DFT-r2SCAN run on CsCl-type PdCa (remark: doubtful: it includes the strain energy of another functional's geometry) finished: formation energy = -0.66 eV/atom
DFT-PBE run on SiGe5N8 (Pm) (remark: doubtful) finished: formation energy = -0.21 eV/atom
DFT-PBEsol run on zinc-blende GaN (F-43m) finished: formation energy = -0.52 eV/atom; vs experiment: GaN (P63mc): formation enthalpy = -37.7 kcal/mol (standard heat of formation extracted from N2 equilibrium pressure curve, equilibrium N2 pressure)
RPBE run on ordered PbZr0.5Hf0.5O3 (P4/mmm) finished: formation energy = -2.35 eV/atom
DFT-PBE run on AgMnP (silver manganese phosphide) (P-62m) (remark: doubtful: it includes the strain energy of another functional's geometry) finished: formation energy = 0.18 eV/atom
SevenNet-0+D3(BJ) (machine-learned potential) run on Nb2O5 (Pmmn) finished: formation energy = -2.53 eV/atom; vs experiment: Nb2O5 (phase not stated): formation enthalpy = -1901 kJ/mol (298 K)
DFT-r2SCAN run on ordered Ge0.5Si0.5C (P3m1) (remark: doubtful: it includes the strain energy of another functional's geometry) finished: formation energy = 0.00 eV/atom
DFT-r2SCAN run on TiMoN (titanium molybdenum nitride) (R3m) (remark: doubtful: it includes the strain energy of another functional's geometry) finished: formation energy = -0.88 eV/atom
MACE-MPA-0 (machine-learned potential) run on LiBiHf2O6 (lithium bismuth hafnium oxide) (P4/mmm) finished: formation energy = -2.69 eV/atom
SevenNet-0 (machine-learned potential) run on YBO3 (R-3c) finished: formation energy = -2.29 eV/atom
PET-OMat-S (machine-learned potential) run on YScAlN3 (Cm) finished: formation energy = -1.50 eV/atom
PET-OMat-S (machine-learned potential) run on BaTiInSi2 (barium titanium indium silicide) (Cmmm) finished: formation energy = -0.17 eV/atom